[r2SCAN] ordered Sn₀.₅Ge₀.₅ (F-43m), (110) face, 10.8 Å film, hydrogen-capped: calculated band-gap energy = 0.79 eV
[r2SCAN] YTiGe (P4/nmm), neutral native Y interstitial, 24-atom cell: density of states within about 0.4 eV of the Fermi energy = 0.812 states/eV per atom